L12 FeNi<sub>3</sub> (Pm-3m, No. 221) by LDA → density of electronic states g(E) within roughly 0.4 eV on either side of the Fermi level 0.924 states/eV per atom, degree of spin polarisation around E<sub>F</sub> -57.06 %, maximum spin magnetic moment on a single atom 2.721 Bohr magnetons [experimental value: ordered moment = 3.1 μB (single crystal, for Fe, 300 K, atomically ordered, neutron scattering)]
Pt5Se8Te2 (P-3m1), neutral Se-on-Pt antisite (site 1 of 3), 45-atom cell by HSEsol → density of electronic states g(E) within roughly 0.4 eV on either side of the Fermi level 0.199 states/eV per atom
orthorhombic Fe<sub>4</sub>LiP<sub>4</sub>U (Cmmm, No. 65), S substitutional on P (site 1 of 2), 8.33% S doping by PBEsol → density of electronic states g(E) within roughly 0.4 eV on either side of the Fermi level 0.897 states/eV per atom
rock-salt YSe (Fm-3m), Te substituting for Se, 1 in 27 by vdW-DF3-opt2 → density of electronic states g(E) within roughly 0.4 eV on either side of the Fermi level 0.484 states/eV per atom
orthorhombic AuCu<sub>5</sub>Zn<sub>2</sub> (Pbam, No. 55), neutral vacant Zn site, periodic cell with 32 atoms by r2SCAN → density of electronic states g(E) within roughly 0.4 eV on either side of the Fermi level 0.285 states/eV per atom
rhombohedral SeTe<sub>7</sub>V<sub>3</sub>W (R3m, No. 160), neutral Se on the Te site (site 7 of 7), periodic cell with 36 atoms by SOGGA → density of electronic states g(E) within roughly 0.4 eV on either side of the Fermi level 0.484 states/eV per atom, degree of spin polarisation around E<sub>F</sub> -16.14 %, net spin magnetic moment per cell 7.952 Bohr magnetons, maximum spin magnetic moment on a single atom 0.927 Bohr magnetons
monoclinic AlB<sub>17</sub>Nb<sub>9</sub> (C2/m, No. 12), near configuration by r2SCAN → density of electronic states g(E) within roughly 0.4 eV on either side of the Fermi level 0.333 states/eV per atom, defect–defect interaction energy (negative if attractive) 0.372 eV
Ca2HfPt7P3 (F222) by HSE06 → density of electronic states g(E) within roughly 0.4 eV on either side of the Fermi level 0.259 states/eV per atom
trigonal Ir<sub>2</sub>LaO<sub>6</sub> (P-31m, No. 162) by LDA → density of electronic states g(E) within roughly 0.4 eV on either side of the Fermi level 0.709 states/eV per atom, degree of spin polarisation around E<sub>F</sub> -10.40 %, maximum spin magnetic moment on a single atom 0.755 Bohr magnetons
monoclinic CGe<sub>2</sub>La<sub>2</sub>Ru<sub>2</sub> (C2/m, No. 12), S substitutional on C, 1 of 4 replaced by rev-vdW-DF2 → density of electronic states g(E) within roughly 0.4 eV on either side of the Fermi level 0.533 states/eV per atom
tetragonal Au<sub>5</sub>BiCu (P4/mmm, No. 123), Ag substitutional on Bi, 1 of 4 replaced by r2SCAN+SOC → density of electronic states g(E) within roughly 0.4 eV on either side of the Fermi level 0.327 states/eV per atom
orthorhombic Cu<sub>6</sub>TiY (Pmm2, No. 25) by HSE12s → density of electronic states g(E) within roughly 0.4 eV on either side of the Fermi level 0.457 states/eV per atom
Rh3Pt12Cu (P4/mmm) by WC → density of electronic states g(E) within roughly 0.4 eV on either side of the Fermi level 1.426 states/eV per atom
Ir3Ni5 (Cmmm), neutral Ir vacancy (next to 2 Ir and 10 Ni), 32-atom cell by vdW-DF-C09 → density of electronic states g(E) within roughly 0.4 eV on either side of the Fermi level 1.618 states/eV per atom
trigonal Au<sub>2</sub>Ge<sub>2</sub>ScY (P3m1, No. 156), Ni substitutional on Au (7-fold site), 1 of 8 replaced by BEEF-vdW → density of electronic states g(E) within roughly 0.4 eV on either side of the Fermi level 0.202 states/eV per atom
cubic O<sub>6</sub>PtRa<sub>2</sub>Sr (Fm-3m, No. 225), Lu substitutional on Ra, 1 of 8 replaced by optB86b-vdW → density of electronic states g(E) within roughly 0.4 eV on either side of the Fermi level 0.623 states/eV per atom